DFT results

NbPt (space group Pmma), +3.6% shear strain between [010] and [001] | DFT-r2SCAN | density of states within about 0.2 eV of the Fermi level 0.843 states/eV per atom | mean Fermi velocity 4.104 10⁵ m/s | energy relative to the unstrained cell 4.493 meV/atom | shear stress 2.402 GPa